DFT results

RbZn₂Br₅ [C2] by SOGGA -> effective mass of electrons 0.34 m0